{"compound": "Al3Zr", "space_group": "#139", "system": "stoichiometric, D0_23 structure", "method": "PBEsol + transition-state theory with r2SCAN vibrations", "remark": "the same calculation in r2SCAN missed its lab check on diffusion in compounds; a lower path may exist", "in-plane (basal) diffusion activation energy Q at 300 °C for net transport of entire formula units (not tracer diffusion) [eV]": 4.31, "log10 D of whole formula units (D in cm²/s, net transport, not tracer) at 100 °C, perpendicular to the c axis": -58.6, "log10 D of whole formula units (D in cm²/s, net transport, not tracer) at 300 °C, perpendicular to the c axis": -38.3, "log10 D of whole formula units (D in cm²/s, net transport, not tracer) at 400 °C, perpendicular to the c axis": -32.7}
{"compound": "the reaction Ta(NH)Br4* + H* → Ta(NH)Br3* + HBr* on N-terminated ε-TaN(10-11)", "method": "harmonic transition-state theory on RPBE//rev-vdW-DF2", "remark": "only an estimate, as no saddle converged", "log10 k_fwd (s⁻¹ per site, unit coverages) at 200 °C": -4.3, "log10 k_fwd (s⁻¹ per site, unit coverages) at 300 °C": -1.3, "log10 k_fwd (s⁻¹ per site, unit coverages) at 400 °C": 0.7, "log10(k_rev/s⁻¹) at 300 °C, per site at unit coverages": 12.1}
{"compound": "isolated neutral Sr–Ba atom pair", "system": "lowest state found, impact parameter b = 0, vs. Ecm", "method": "scalar-relativistic Hartree-Fock", "remark": "not checked against measurements", "distance of closest approach at 1 eV [angstrom]": 3.230, "distance of closest approach at 3 eV [angstrom]": 2.600, "distance of closest approach at 10 eV [angstrom]": 2.099, "distance of closest approach at 30 eV [angstrom]": 1.702, "distance of closest approach at 100 eV [angstrom]": 1.308, "distance of closest approach at 300 eV [angstrom]": 0.986}
{"compound": "amorphous ternary oxide containing indium and zinc in a mole ratio of 1 to 1", "system": "In atom (bonded to 5 O at 2.05 to 2.57 Å), quenched sample no. 2, free of defects", "method": "LAK on r2SCAN geometries", "remark": "such values missed their lab check, which had only other elements; a learned potential made the glass", "¹¹⁵In quadrupolar coupling constant C_Q [MHz]": 230}
{"compound": "Mg at the bcc Mo Σ17 (530)[001] symmetric tilt grain boundary", "system": "Mo substitutional site, 3.6 Å off the boundary plane, 1 solute/0.87 nm²", "method": "r2SCAN", "remark": "this method missed its lab check", "segregation energy relative to a substitutional site in bulk Mo (negative = favorable segregation) [eV]": 0.23}
{"compound": "Al2O3 (amorphous, 7.2 surface OH per nm²)", "system": "C atom (bonded to 2 H, C and S) of intact adsorbed EtSH, surface coverage 0.90 nm⁻²", "method": "HSE06 ΔSCF on r2SCAN+rVV10 geometries", "remark": "its lab check passed, but had no case like this; one small patch, and a learned potential made the glass; the surface is metastable, as it has a lower form", "carbon 1s ionisation energy referred to the adsorbate-free surface's vacuum level after calibration against a single measured line [eV]": 291.33}
{"compound": "net ALD reaction W(C6H6)2(g) + 2 SiH3CH3(g) → WSi2(s) + 5 H2(g) + 7 C2H2(g)", "method": "RPBE//rev-vdW-DF2", "remark": "this method missed its lab check, putting depositions too far uphill", "reaction energy from total electronic energies [eV]": 13.28, "reaction free energy at 200 °C with each gas at 1 bar [eV]": 5.91, "reaction free energy at 300 °C with each gas at 1 bar [eV]": 4.59, "reaction free energy at 400 °C with each gas at 1 bar [eV]": 3.25}
{"compound": "Ge(100)-2×1 with the dangling bond of every dimer atom saturated by one Cl", "system": "etch step (*Ge)2(*GeCl)GeCl + H2O(g) → (*Ge)2GeCl(OH) + *GeHCl (H2O breaking the Ge-Ge dimer bond), simulation box with 1.28 nm² in-plane area", "method": "HSE06-D3(BJ)//r2SCAN+rVV10 with a ωB97M-V cluster correction", "remark": "not checked against measurements", "pre-reaction adsorption energy (negative = favorable) [eV]": -0.35, "energy of the product state with respect to the non-interacting reactants [eV]": 0.55}
{"compound": "an antiparallel bilayer of SnS2 on HfS2 in AbC BaC stacking", "system": "sites lettered from the bottom, anions in capitals, strained to a common lattice", "method": "HSE06 on r2SCAN+rVV10 geometries", "remark": "not checked against measurements", "calculated bandgap [eV]": 2.03}
{"compound": "a-InGaZnO (In:Ga:Zn = 2:1:2)", "system": "In atom (neighbours O at 2.08, 2.13, 2.25 and 2.35 Å; nearest metal Zn at 3.19 Å; 2.1 Å from the defect) with the most spin in its sphere at an O vacancy (charge +1; the missing O was bonded to 3 In; nearest metals In at 2.1 Å, In at 2.2 Å, In at 2.6 Å, In at 3.3 Å and Zn at 3.5 Å)", "method": "LAK on r2SCAN geometries", "remark": "not checked against measurements; a learned potential made the glass; the isotropic part lacks core polarization; this form is never the stable one in HSE06", "isotropic hyperfine interaction with the indium-115 nucleus [MHz]": 3097, "¹¹⁵In hyperfine coupling tensor principal component (smallest in magnitude) [MHz]": 3007, "A_mid(¹¹⁵In) (hyperfine principal value of intermediate magnitude) [MHz]": 3008, "strongest principal hyperfine coupling to the indium-115 nucleus [MHz]": 3276}
{"compound": "coherent epitaxial film of Al0.5Ga0.5N on the (0001) surface of GaN", "system": "mean line of the regular Al atoms inside the Al0.5Ga0.5N in a stack", "method": "PBEsol on HSE06 geometries", "remark": "one small model of the interface; the alloy is an ordered stand-in; the frozen core made Al's shifts 12% off in test molecules", "spread (standard deviation) of initial-state 2p core-level shifts among aluminum atoms [eV]": 0.04}
{"compound": "β-phase Si3N4 (0001) surface with areal densities of 6.0 NH2/nm² and 6.0 NH/nm²", "system": "band of the rock of NH2 bonded to Mo (one mode per cell) at the reacting site after the step N-MoCl4* + NH3 → N-MoCl3(NH2)* + HCl (earlier: MoCl5 binds at N-H and loses Cl as HCl; one surface proton had also moved), computational cell 1.5 nm² in area", "method": "PBEsol", "remark": "such values missed their lab check in r2SCAN+rVV10; the product may have lower forms", "harmonic frequency [1/cm]": 734}
{"compound": "reaction HCl* + O* → OH* + Cl* on Ni/Si-terminated NiSi(010) (axes b < a < c)", "method": "harmonic transition-state theory on rev-vdW-DF2", "remark": "this method missed its lab check on barriers", "log10 k_fwd (s⁻¹ per site, unit coverages) at 200 °C": 11.9, "log10 k_fwd (s⁻¹ per site, unit coverages) at 300 °C": 11.8, "log10 k_fwd (s⁻¹ per site, unit coverages) at 400 °C": 11.7, "log10(k_rev/s⁻¹) at 300 °C, per site at unit coverages": 3.9}
{"compound": "hydroxylated m-ZrO2(-111) with 4.5 × 10¹⁴ bridging OH/cm²", "system": "reaction O-H* + SiMe2(NMe2)2 → O-SiMe2(NMe2)* + HNMe2 (SiMe2(NMe2)2 = bis(dimethylamino)dimethylsilane), 1.33 nm² of surface per supercell", "method": "HSE06-D3(BJ)//r2SCAN+rVV10", "remark": "r2SCAN+rVV10 missed its lab check on barriers; includes a rearrangement of the surface", "activation barrier relative to the adsorbed state [eV]": 1.08}
{"compound": "4H-SiC", "space_group": "P63mc", "system": "vacancy of C, 4H polytype, charge -1, spin 1/2, on the quasi-cubic site of C, about Cs symmetry, nucleus: Si with 3 C at 1.88 to 1.93 Å, with the most spin, mean of 2 alike", "method": "HSE06", "remark": "the isotropic part lacks core polarization", "eigenvalue of A(²⁹Si) closest to zero [MHz]": -263, "middle principal silicon-29 HFC value by magnitude [MHz]": -267, "largest-magnitude principal value of the ²⁹Si hyperfine tensor [MHz]": -351}
{"compound": "BBr3(ads) on W(110)", "method": "rev-vdW-DF2", "remark": "some starts fell apart, so it may be short-lived", "shortest Br–W bond length between adsorbate and surface [angstrom]": 2.76, "longest Br-B bond length in the adsorbate [angstrom]": 1.94}
{"compound": "Al2SiO5-on-GaN heterostructure with (0001) substrate orientation", "system": "O atom (bonded to 1 Si at 1.64 Å and 2 Al at 1.75 to 1.94 Å; 1.3 Å into the amorphous Al2SiO5 from the interface at the N face (000-1) of GaN) in a stack", "method": "r2SCAN ΔSCF on HSE06 geometries", "remark": "atoms' shifts narrowly missed their lab check; one small model of the interface", "O 1s core-level shift with respect to the mean binding energy in the a-Al2SiO5 interior [eV]": 0.11}
{"compound": "amorphous SiO2 between Ru(0001) electrodes with 1.1 more O per nm²", "system": "O atom (bonded to 2 Si at 1.64 to 1.65 Å with an angle of 129°; 3.2 Å into the amorphous SiO2 from the electrode's outer plane) in a stack", "method": "LAK ΔSCF on r2SCAN geometries", "remark": "atoms' shifts narrowly missed their lab check; one small model of the interface; the oxide's binding energies are probably too high", "BE(O 1s) from the Fermi level after calibration against a single measured line [eV]": 531.71}
{"compound": "isolated neutral O–Na atom pair", "system": "pair energy minus the sum of the isolated-atom energies, lowest state found", "method": "scalar-relativistic LDA", "remark": "not checked against measurements", "interaction potential at an internuclear distance of 0.07 Å [eV]": 11398.0, "interaction potential at an internuclear distance of 0.1 Å [eV]": 6762.3, "interaction potential at an internuclear distance of 0.125 Å [eV]": 4740.6, "interaction potential at an internuclear distance of 0.15 Å [eV]": 3491.3, "interaction potential at an internuclear distance of 0.2 Å [eV]": 2108.4, "interaction potential at an internuclear distance of 0.25 Å [eV]": 1382.4}
{"compound": "Al0.75Sc0.25N:Ge with compensating cation vacancies, layered hexagonal with the layers fixed flat, cation-site fractions 6.25% Ge and 2.08% vacant", "system": "σ = 0, single SQS configuration, Al32Sc12Ge3N48", "method": "r2SCAN+rVV10", "remark": "not checked against measurements", "a-axis lattice constant [angstrom]": 3.394, "unit-cell edge c [angstrom]": 4.276}
{"compound": "isolated neutral K–Kr atom pair", "system": "pair energy minus the sum of the isolated-atom energies, lowest state found", "method": "scalar-relativistic LDA", "remark": "not checked against measurements", "interaction potential at an internuclear distance of 0.25 Å [eV]": 7531.2, "interaction potential at an internuclear distance of 0.3 Å [eV]": 4912.6, "interaction potential at an internuclear distance of 0.35 Å [eV]": 3398.1, "interaction potential at an internuclear distance of 0.4 Å [eV]": 2448.6, "interaction potential at an internuclear distance of 0.45 Å [eV]": 1754.0, "interaction potential at an internuclear distance of 0.5 Å [eV]": 1270.9}
{"compound": "an O vacancy holding one H in amorphous InGaZnO4 of low density (5.53 g/cm³)", "system": "mean over sites", "method": "r2SCAN + transition-state theory", "remark": "a learned potential made the glass; not checked against measurements", "log10(k/s⁻¹) for the lowest-barrier M–H → hydroxyl conversion at 100 °C, q = +1": 0.1, "log10(k/s⁻¹) for the lowest-barrier M–H → hydroxyl conversion at 250 °C, q = +1": 3.8, "log10(k/s⁻¹) for the lowest-barrier M–H → hydroxyl conversion at 400 °C, q = +1": 5.9}
{"compound": "SiO2/4H-SiC (polar faces, model 2)", "system": "C atom (bonded to 1 H at 1.09 Å and 3 Si at 1.86 to 1.87 Å; 0.8 Å into the 4H-SiC from the interface at the C face (000-1) of 4H-SiC) in a stack", "method": "HSE06 ΔSCF", "remark": "atoms' shifts narrowly missed their lab check; one small model of the interface", "core-level shift (CLS) of C 1s from its mean binding energy at interior sites of the 4H-SiC [eV]": 0.24}
{"compound": "gaseous Mo(CO)(PF3)⁺", "system": "cation of: carbonyl(trifluorophosphine)molybdenum", "method": "ωB97M-V//ωB97X-D3(BJ)", "remark": "a ground state's spin is unsure", "ground-state spin multiplicity (2S + 1)": 6}
{"compound": "HfZrO4", "space_group": "Pc", "system": "F on O's site, polar orthorhombic phase, Hf and Zr in alternate (001) planes, charge 0, spin 1/2, on the O site with 1 Hf and 2 Zr at a mean 2.11 Å, about C1 symmetry, nucleus: Zr with 6 O at 2.11 to 2.39 Å and 1 F at 2.20 Å, with the most spin", "method": "HSE06", "remark": "hardly checked against measurements for such a metal; the orbital term is left out, and may be large; the isotropic part lacks core polarization", "Zr-91 spin-dipolar hyperfine constant A_dip (A∥ = A_iso + 2A_dip) [MHz]": -13.5}
{"compound": "diamond cubic Si", "system": "nearest-neighbor Au(Si)–H(i) pair, total magnetic moment 1 μB for q = -1 and 0 μB for q = -2", "method": "HSE06", "remark": "such energies were too low in their lab check", "vertical optical ionization energy, electron to the conduction band, initial charge state -2 [eV]": 0.27, "vertical emission energy for radiative hole capture at charge state -2 [eV]": 0.87}
{"compound": "O-transfer step from adsorbed CO2 to the Rh(111) surface, CO2* → CO* + O*", "method": "harmonic transition-state theory on r2SCAN+rVV10//rev-vdW-DF2", "remark": "the same calculation in rev-vdW-DF2 missed its lab check on barriers; the slab's lower magnetic state isn't used", "log10 of the rate constant of the forward reaction in s⁻¹ at 200 °C": 7.0, "log10 of the rate constant of the forward reaction in s⁻¹ at 300 °C": 7.6, "log10 of the rate constant of the forward reaction in s⁻¹ at 400 °C": 8.1, "log10(k_rev/s⁻¹) at 300 °C, per site at unit coverages": -0.3, "log10 of the fraction of gas-phase collisions with the surface that lead to reaction at 300 °C": -3.9}
{"compound": "monoclinic HfO2", "system": "nearest-neighbor F(O)–H(i) pair, O site with 3 Hf ligands, mean bond length 2.08 Å, net spin moment 1 μB when the charge is +1 and 0 μB when it is 0, metastable geometry at charge 0", "method": "r2SCAN", "remark": "one charge is never the lowest (negative U); this method missed its lab check", "(+1/0) charge transition level above the VBM [eV]": 4.56, "(+1/0) charge transition level below the CBM [eV]": 0.02}
{"compound": "the reaction TaCp(CO)4(g) + 2 SiH4(g) → TaSi2(s) + 5/2 C2H2(g) + 4 CO(g) + 4 H2(g)", "method": "optB88-vdW//rev-vdW-DF2", "remark": "this method missed its lab check, putting depositions too far uphill", "reaction energy from total electronic energies [eV]": 7.71, "reaction free energy at 200 °C with each gas at 1 bar [eV]": 2.20, "reaction free energy at 300 °C with each gas at 1 bar [eV]": 1.17, "reaction free energy at 400 °C with each gas at 1 bar [eV]": 0.13}
{"compound": "single Ir atom adsorbed on Ir(110)", "method": "transition-state theory on PBEsol", "remark": "the same calculation in r2SCAN+rVV10 missed its lab check on barriers", "single-path hopping rate in the most favorable direction at 25 °C [s⁻¹]": 6.8e-07, "single-path hopping rate in the most favorable direction at 100 °C [s⁻¹]": 0.0030, "single-path hopping rate in the most favorable direction at 250 °C [s⁻¹]": 44, "single-path hopping rate in the most favorable direction at 400 °C [s⁻¹]": 9000}
{"compound": "aqueous cleavage of the Si-N bond of Si(OSi(OH)3)(OH)2-NHSiH3 (a cluster model of nitride with silica on it) by acid hydrolysis with H3O⁺", "system": "3 extra explicit H2O, [etchant] = 1 M, associative pathway", "method": "PBE0-D3(BJ)/SMD//B3LYP-D4", "remark": "this method missed its lab check; the change with temperature is unreliable; ωB97M-V's Si-N barriers are far below those from measured etch rates", "base-10 logarithm of the per-bond Eyring rate in s⁻¹ at 80 °C and an etchant concentration of 1 mol L⁻¹": 5.1, "base-10 logarithm of the per-bond Eyring rate in s⁻¹ at 160 °C and an etchant concentration of 1 mol L⁻¹": 4.3}
{"compound": "P21/c HfO2 co-doped with 6.25% Y and 3.12% Ce on the cation sublattice, charge-compensated by vacancies on 1.56% of O sites", "system": "σ = 0, single SQS configuration, Hf29Y2CeO63", "method": "r2SCAN+rVV10", "effective coordination number of oxygen": 3.4, "mean O bond length [angstrom]": 2.135}